DFT results

Within r2SCAN meta-GGA, AlNi3Fe2 (Cmmm) is found to have an average Bader volume per Fe atom of 11.1 Å3, an average Bader volume per Ni atom of 13.6 Å3 and an average Bader volume per Al atom of 5.6 Å3.
BaSi2O2N2 (Cmc21) was studied in r2SCAN meta-GGA, where its me*[001] equals 0.45 m_e, its electron effective mass along b equals 0.45 m_e and its conduction-band effective mass along a equals 28 m_e.